| crystal | symmetry | system | functional | remark | result |
|---|---|---|---|---|---|
| Ga2 Sb2 Se1 Te5 | Cm | lattice fixed to that of Ga2Al2Te5Se | rVV10 | without LO-TO splitting | top zone-centre optical mode 241 1/cm |
| As1 Cd1 N1 Si1 | I212121 | - | PBEsol | - | formation energy from the elements -0.20 eV per atom |
| Ag1 F6 K1 Pb1 | P312 | - | SevenNet-0 (machine-learned potential) | - | bulk elastic modulus 25 GPa |
| ordered Hf0.25Ti0.75Sn2 | P422 | - | PBEsol | - | calculated E_gap 0.00 eV |
| Nb1 Ni8 V3 | Immm | - | rVV10 | - | calculated E_gap 0.00 eV |
| Ba4 O8 Sn1 Zr1 | Cmmm | - | PET-OMat-S (machine-learned potential) | doubtful: the cell and its end members may not have kept one structure | mixing enthalpy with respect to I4/mmm Ba2ZrO4 and I4/mmm Ba2SnO4 -6.790 meV atom⁻¹ |
| Na2 P1 Se4 Tl1 | I-42m | at 2 GPa | HSE06 | - | calculated lowest direct bandgap 2.819 eV |
| Be2 Hg4 Se5 Te1 | Cm | - | PBEsol | - | maximum zone-centre phonon frequency ω_max of the modelled cell 491.0 1/cm; mixing enthalpy with respect to Cmc21 BeHg2Te3 and Cmc21 BeHg2Se3 10.68 meV atom⁻¹ |